First-principles data

Within r2SCAN+rVV10, CdCu2SiTe2Se2 in Fmm2, no. 42 is found to have a density of 5.71 g/cm³, an energy above the convex hull of competing phases of 32 meV atom⁻¹ and an E_coh of 3.41 eV per atom.
Co2LaB2 in I4/mmm, no. 139 was studied in r2SCAN, where its density equals 7.02 g/cm³, its energy above the convex hull of competing phases equals -55 meV atom⁻¹, its E_coh equals 5.57 eV per atom and its N(E_F) equals 0.40 per eV per atom.
Within r2SCAN, TaAs2 in C2/m, no. 12 is found to have a density of 10.14 g/cm³, an energy above the convex hull of competing phases of -113 meV atom⁻¹, an E_coh of 5.10 eV per atom and a N(E_F) of 0.07 per eV per atom. When it is measured, the density is 10.34 g/cm³ (NbAs2 type, X-ray density, X-ray diffraction).
Within r2SCAN, RuP in Pnma, no. 62 is found to have a density of 8.13 g/cm³, an energy above the convex hull of competing phases of -25 meV atom⁻¹, an E_coh of 5.47 eV per atom and a N(E_F) of 0.19 per eV per atom. Experimentally, RuP (Pnma) has a density of 8.194 g/cm³ (x-ray).
Within r2SCAN, purple plague (Al2Au) is found to have a density of 7.68 g/cm³, an energy above the convex hull of competing phases of -183 meV atom⁻¹, an E_coh of 4.02 eV per atom and a N(E_F) of 0.29 per eV per atom. As measured, it has a density of 7.71 g/cm³ (fcc, X-ray density from lattice constant).
Within r2SCAN, quadruple perovskite Fe4Cu3NdO12 is found to have a density of 6.35 g/cm³, an energy above the convex hull of competing phases of -8 meV atom⁻¹ and a N(E_F) of 0.16 per eV per atom.
ZnAgZr in I4mm, no. 107 was studied in r2SCAN, where its density equals 8.17 g/cm³, its energy above the convex hull of competing phases equals 100 meV atom⁻¹, its E_coh equals 3.47 eV per atom and its N(E_F) equals 0.61 per eV per atom.
Cd3MnTe4 in Pmm2 was studied in r2SCAN, where its density equals 5.45 g/cm³, its energy above the convex hull of competing phases equals 7 meV atom⁻¹ and its E_coh equals 2.51 eV per atom.
Within rev-vdW-DF2, TaTe5 in Cmcm, no. 63 is found to have a density of 7.37 g/cm³, an energy above the convex hull of competing phases of 62 meV atom⁻¹ and a N(E_F) of 0.51 per eV per atom.
SrZn(OH)4·H2O in P-1, no. 2 was studied in r2SCAN+rVV10, where its density equals 3.15 g/cm³, its energy above the convex hull of competing phases equals 4 meV atom⁻¹ and its E_coh equals 3.99 eV per atom.
Within r2SCAN+rVV10, alpha-AlLi3H6 is found to have a density of 1.04 g/cm³, an energy above the convex hull of competing phases of -14 meV atom⁻¹ and an E_coh of 2.61 eV per atom. Experiment gives AlLi3H6 (R-3) a density of 1.02 g/cm³.
Within r2SCAN, Hf4AlN3 in P63/mmc, no. 194 is found to have a density of 11.94 g/cm³, an energy above the convex hull of competing phases of 21 meV atom⁻¹, an E_coh of 6.97 eV per atom and a N(E_F) of 0.23 per eV per atom.